Simulation summary

gas-phase dissociative electron attachment e⁻ + SiH(NMe2)3 → SiH(NMe2)2⁻ + NMe2; r²SCAN-D4//ωB97X-D3(BJ) (remark: not checked against measurements); minimum energy thermochemically required for the reaction at 0 K 2.87 eV
(110) surface of ZnF2, top Zn atom (originally bonded to 5 F) carrying 2 Me2amd (the surface has 2 F fewer; Me2amd = N,N'-dimethylacetamidinate), 1.65 nm² supercell; r²SCAN+rVV10 (remark: a state may be metastable); QTAIM charge of the Zn atom 1.39 e; combined Bader charge of the ligands -0.93 e; outward displacement of the Zn atom 0.55 Å; d_min(Zn–surface) 2.04 Å; remaining surface coordination of the Zn atom, ligands excluded 3
dissociation of adsorbed NO into adsorbed N and O atoms on the Si-terminated (021) surface of C49-TiSi2 (lattice constants a < c < b); rev-vdW-DF2 (remark: the surface itself rearranges); TS N···O distance (bond cleavage) 1.69 Å; TS imaginary mode frequency with a frozen slab (absolute value) 472 cm⁻¹; net Bader charge of the adsorbate at the transition state -2.29 e; zero-point energy correction to the forward activation energy -0.04 eV
interstitial H in amorphous Ga-Zn oxide (Ga:Zn = 5:1), mean over sites; HSE06 + transition-state theory with r²SCAN prefactors (remark: a learned potential made the glass; not checked against measurements); log₁₀ Γ (Γ in s⁻¹), minimum-barrier hop from metal-bonded H to hydroxyl, charge -1, T = 100 °C -3.0; log₁₀ Γ (Γ in s⁻¹), minimum-barrier hop from metal-bonded H to hydroxyl, charge -1, T = 250 °C 1.7; log₁₀ Γ (Γ in s⁻¹), minimum-barrier hop from metal-bonded H to hydroxyl, charge -1, T = 400 °C 4.3
two-atom system of uncharged Ne and Si in free space, lowest-energy state found, with respect to the isolated atoms; scalar-relativistic ωB97M-V (remark: not checked against measurements); potential energy of interaction with the atoms 0.35 Å apart 942.1 eV; potential energy of interaction with the atoms 0.4 Å apart 673.8 eV; potential energy of interaction with the atoms 0.45 Å apart 500.4 eV; potential energy of interaction with the atoms 0.5 Å apart 385.4 eV; potential energy of interaction with the atoms 0.6 Å apart 249.1 eV; potential energy of interaction with the atoms 0.7 Å apart 149.0 eV
oxygen interstitial (O_i) in a-In-Ga-Zn-O with In:Ga:Zn = 1:1:4, at a site where it rests at charge 0 as a peroxide ion, with O bonded to Zn at 2.03 Å, Zn at 2.10 Å, Zn at 2.11 Å, and O bonded to Zn at 1.96 Å, In at 2.26 Å; HISS (remark: a learned potential made the glass; not checked against measurements, and a related check on crystals missed; a single hole may be bound too weakly; one site in one model); E_c − ε(0/-1) 0.67 eV; E_c − ε(-1/-2) 1.59 eV; ε(0/-1) − E_v 2.60 eV; ε(-1/-2) − E_v 1.68 eV
OH⁻ + GeCl3 fragmentation channel in DEA to gaseous GeCl3(OH); PBE0-D3(BJ)//ωB97X-D3(BJ) (remark: not checked against measurements); minimum energy thermochemically required for the reaction at 0 K 2.39 eV
dissociation of gas-phase SiCl2I⁺ into SiClI⁺ and Cl; ωB97M-V//ωB97X-D3(BJ) (remark: not checked against measurements); energy of dissociation at 0 K 4.39 eV